lead tin telluride Pb6SnTe7 [R-3], Cl-on-Te substitution (Cl_Te) (next to 5 Pb and 1 Sn), substituted fraction x = 1/14 | PET-MAD-S 1.6 (machine-learned potential) | substitutional energy -0.7 eV
sodium tantalum vanadium telluride Na9Ta2VTe12 [P3m1] | r2SCAN+D3(BJ)-ATM | formation energy from the elements -0.7 eV atom⁻¹
Mo6Ti2CN3 [C2], neutral interstitial O atom (O_i), simulation box of 36 atoms | DFT-r2SCAN | density of states within about 0.4 eV of the Fermi energy 0.450 states/eV per atom
Y-Au compound YAu4 [C2/m], Ag-on-Au substitution (Ag_Au), substituted fraction x = 1/24 | MACE-MPA-0 (machine-learned potential) | substitutional energy 0.3 eV
La-Pd-Cu-Sn compound LaPdCuSn2 [P21/m], (010) facet, t_film = 8.9 Å | DFT-r2SCAN | work function Φ 4.1 eV
AgCuNiSn [R-3m] | r2SCAN+rVV10 | density of states within about 0.4 eV of the Fermi energy 0.399 states/eV per atom
γ-molybdenum monocarbide, Pb-on-Mo substitution (Pb_Mo), substituted fraction x = 1/18 | MS-B86bl | density of states within about 0.4 eV of the Fermi energy 0.270 states/eV per atom
Mo-Ir-Cu-Al compound MoIr4Cu3Al4 [C2], (100) facet, t_film = 12.2 Å | DFT-r2SCAN | mean distance to the closest neighbouring atom 2.517 Å | height difference between the highest and lowest nuclei in the film 10.96 Å | minimum nearest-neighbour distance 2.450 Å
hafnium zirconium nitride Hf2ZrN [Pnna] | r2SCAN+SOC | density of states within about 0.4 eV of the Fermi energy 0.569 states/eV per atom
Co7Al12 [P-1] | DFT-r2SCAN | density of states within about 0.4 eV of the Fermi energy 0.556 states/eV per atom
Pb6S2Se3Te [C2/m], P-on-S substitution (P_S), 12.5% P doping | DFT-PBEsol | calculated HOMO-LUMO gap 0.000 eV
titanium nickel phosphide TiNi4P2 [P42/mnm], (001) facet, t_film = 3.5 Å | PET-OMat-S (machine-learned potential) | surface formation energy 1.8 J/m^2
calcium cobalt arsenide CaCo4As2 [P42/mnm], (100) facet, t_film = 14.4 Å | DFT-r2SCAN | work function Φ 4.6 eV
In5As2Sb3 [Cm], neutral H interstitial, 30-atom cell, from the pure elements | DFT-r2SCAN (remark: doubtful) | E_f 1.3 eV
MnCo5Ge3 [P63/mcm] | DFT-r2SCAN (remark: not the ground state) | density of states within about 0.4 eV of the Fermi energy 0.765 states/eV per atom | spin polarization near the Fermi level -42.30 % | largest local magnetic moment (spin contribution) 3.470 Bohr magnetons
PtSeTe [C2/m], Br-on-Te substitution (Br_Te), substituted fraction x = 1/12 | DFT-HSE06 | density of states within about 0.4 eV of the Fermi energy 0.275 states/eV per atom